First-principles data

Calculations on Sb on a Si site at the Si-terminated NiSi$_2$(111)/O-terminated α-quartz SiO$_2$(0001) coincidence interface (substitutional solute on the Si sublattice at 2.0 Å from the interfacial plane, 0.88 nm² per solute, 7:4 supercell matching, rotation 19.1°, in-plane strain in SiO$_2$ of 2.4% and 2.4%) with r2SCAN (remark: not checked against measurements; an idealized interface, with no sites tried inside the SiO2; the partner has distorted) yield a bulk-to-segregation-site energy difference for the solute, substitutional in bulk NiSi$_2$ as reference (negative = exothermic segregation) of -1.94 eV.
With r2SCAN, we obtain for P-for-Ni substitution at the Si-terminated NiSi$_2$(111) ∥ N-terminated TiN(111) CSL interface (substitutional at the most loosely packed Ni site, 0.88 nm² per solute, 7:12 supercell matching, rotation 10.9°, in-plane strain in TiN of -2.8% and -2.8%) (remark: not checked against measurements; an idealized interface, with no sites tried inside the TiN) a bulk-to-segregation-site energy difference for the solute, substitutional in bulk NiSi$_2$ as reference (negative = exothermic segregation) of -2.57 eV.